First-principles data

With DFT (PBEsol), we obtain for YWO4 (space group Cmmm) (-2% biaxial strain in the (001) plane) a density of states within about 0.2 eV of the Fermi energy of 0.391 states/eV per atom, a strain energy per atom of 8.781 meV atom⁻¹ and a mean in-plane normal stress in the tension-positive convention of -5.793 GPa.